[Sb(HO2)2(OH)4]⁻(aq) (octahedral, singlet, ligand bound by 2 O, protonated at O ×2; ligand, in any protonation state: peroxide) was studied in ωB97M-V/SMD//B3LYP-D4 with no outer waters, where its lowest Wiberg bond order from Sb to the ligand's O equals 0.48, its highest Wiberg bond order from Sb to the ligand's O equals 0.49, its min. Sb–O(hydroxo) Wiberg bond order (WBO) equals 0.58 and its maximum antimony–hydroxide bond order (Wiberg) equals 0.60.